DFT results

gaseous RhCl(CO)3, name: tricarbonylchlororhodium
functional: ωB97M-V without VV10//ωB97X-D3(BJ)
remark: not checked against measurements
mean static electronic polarizability: 13.8 Å³

gaseous SnMeCl3, name: trichloro(methyl)tin
functional: ωB97M-V without VV10//ωB97X-D3(BJ)
remark: not checked against measurements
mean static electronic polarizability: 13.8 Å³

gaseous ZnEt(vinyl), name: ethyl(vinyl)zinc
functional: ωB97M-V without VV10//ωB97X-D3(BJ)
remark: not checked against measurements
mean static electronic polarizability: 11.5 Å³

gaseous CrO2F, name: fluorodioxochromium
functional: ωB97M-V without VV10//ωB97X-D3(BJ)
remark: not checked against measurements
mean static electronic polarizability: 5.35 Å³

gaseous SiCl3(OMe), name: trichloro(methoxy)silane
functional: ωB97M-V without VV10//ωB97X-D3(BJ)
remark: not checked against measurements
mean static electronic polarizability: 11.8 Å³

gaseous GeMeI, name: iodo(methyl)germanium
functional: ωB97M-V without VV10//ωB97X-D3(BJ)
remark: not checked against measurements
mean static electronic polarizability: 12.6 Å³

gaseous CFI2, name: fluorodiiodomethyl radical
functional: ωB97M-V without VV10//ωB97X-D3(BJ)
remark: not checked against measurements
mean static electronic polarizability: 12.6 Å³

gaseous CoF(CO), name: carbonylfluorocobalt
functional: ωB97M-V without VV10//ωB97X-D3(BJ)
remark: not checked against measurements
mean static electronic polarizability: 6.24 Å³

gaseous PHBr, name: bromohydridophosphorus
functional: ωB97M-V without VV10//ωB97X-D3(BJ)
remark: not checked against measurements
mean static electronic polarizability: 7.43 Å³

gaseous Mo(NtBu)2, name: bis(tert-butylimido)molybdenum
functional: ωB97M-V without VV10//ωB97X-D3(BJ)
remark: not checked against measurements; a ground state's spin is unsure
mean static electronic polarizability: 26.3 Å³

gaseous WF4, name: tungsten tetrafluoride
functional: ωB97M-V without VV10//ωB97X-D3(BJ)
remark: not checked against measurements
mean static electronic polarizability: 6.34 Å³

gaseous SnMe3(NMe2), name: (dimethylamido)trimethyltin
functional: ωB97M-V without VV10//ωB97X-D3(BJ)
remark: not checked against measurements
mean static electronic polarizability: 16.8 Å³

gaseous Fe(PF3), name: (trifluorophosphine)iron
functional: ωB97M-V without VV10//ωB97X-D3(BJ)
remark: not checked against measurements; a ground state's spin is unsure
mean static electronic polarizability: 13.3 Å³

gaseous WO(NMe2), name: (dimethylamido)oxotungsten
functional: ωB97M-V without VV10//ωB97X-D3(BJ)
remark: not checked against measurements
mean static electronic polarizability: 12.5 Å³

gaseous Ru(PhEt)(cod), name: (1,5-cyclooctadiene)(ethylbenzene)ruthenium
functional: ωB97M-V without VV10//ωB97X-D3(BJ)
remark: not checked against measurements
mean static electronic polarizability: 30.8 Å³

gaseous IrO2I2, name: diiododioxoiridium
functional: ωB97M-V without VV10//ωB97X-D3(BJ)
remark: not checked against measurements
mean static electronic polarizability: 17.0 Å³

gaseous Sn(OH)(dmap), name: (1-dimethylamino-2-propoxo)(hydroxo)tin
functional: ωB97M-V without VV10//ωB97X-D3(BJ)
remark: not checked against measurements
mean static electronic polarizability: 17.8 Å³

gaseous TiMeCl3, name: trichloro(methyl)titanium
functional: ωB97M-V without VV10//ωB97X-D3(BJ)
remark: not checked against measurements
mean static electronic polarizability: 13.9 Å³

gaseous HfMe2, name: dimethylhafnium
functional: ωB97M-V without VV10//ωB97X-D3(BJ)
remark: not checked against measurements; the spin-orbit correction may lower a closed shell slightly too much
mean static electronic polarizability: 15.6 Å³

gaseous SnMe3(NHMe), name: trimethyl(methylamido)tin
functional: ωB97M-V without VV10//ωB97X-D3(BJ)
remark: not checked against measurements
mean static electronic polarizability: 14.9 Å³

gaseous ZrCl4(OH2), name: aquatetrachlorozirconium
functional: ωB97M-V without VV10//ωB97X-D3(BJ)
remark: not checked against measurements
mean static electronic polarizability: 15.7 Å³

gaseous BMe2(NEt2), name: (diethylamino)dimethylborane
functional: ωB97M-V without VV10//ωB97X-D3(BJ)
remark: not checked against measurements
mean static electronic polarizability: 14.8 Å³

gaseous IrO2H, name: hydridodioxoiridium
functional: ωB97M-V without VV10//ωB97X-D3(BJ)
remark: not checked against measurements
mean static electronic polarizability: 6.28 Å³

gaseous Mo(cod)(CO)2, name: dicarbonyl(1,5-cyclooctadiene)molybdenum
functional: ωB97M-V without VV10//ωB97X-D3(BJ)
remark: not checked against measurements
mean static electronic polarizability: 24.6 Å³

gaseous InCl2(OSiMe3), name: dichloro(trimethylsiloxo)indium
functional: ωB97M-V without VV10//ωB97X-D3(BJ)
remark: not checked against measurements
mean static electronic polarizability: 18.7 Å³

gaseous GeHMe, name: hydrido(methyl)germanium
functional: ωB97M-V without VV10//ωB97X-D3(BJ)
remark: not checked against measurements
mean static electronic polarizability: 7.50 Å³

gaseous Zn(SMe), name: (methanethiolato)zinc
functional: ωB97M-V without VV10//ωB97X-D3(BJ)
remark: not checked against measurements
mean static electronic polarizability: 11.0 Å³

gaseous OsS, name: osmium monosulfide
functional: ωB97M-V without VV10//ωB97X-D3(BJ)
remark: not checked against measurements
mean static electronic polarizability: 10.4 Å³

gaseous Cu(nacnac)(CO), name: carbonyl(N,N'-dimethyl-2,4-pentanediiminato)copper
functional: ωB97M-V without VV10//ωB97X-D3(BJ)
remark: not checked against measurements
mean static electronic polarizability: 22.4 Å³

gaseous CHClI, name: chloroiodomethyl radical
functional: ωB97M-V without VV10//ωB97X-D3(BJ)
remark: not checked against measurements
mean static electronic polarizability: 9.25 Å³

gaseous TiCp(NMe2)3, name: (cyclopentadienyl)tris(dimethylamido)titanium
functional: ωB97M-V without VV10//ωB97X-D3(BJ)
remark: not checked against measurements
mean static electronic polarizability: 29.5 Å³

gaseous InF3(thf), name: trifluoro(tetrahydrofuran)indium
functional: ωB97M-V without VV10//ωB97X-D3(BJ)
remark: not checked against measurements
mean static electronic polarizability: 11.9 Å³